Calculated properties

PdAsSe (Pca21), (010) surface
functional: RPBE
adsorption energy of C by RPBE: 4.55 eV
adsorption energy of CH3 by RPBE: 1.30 eV
adsorption energy of C less that of CH3 by RPBE: 3.25 eV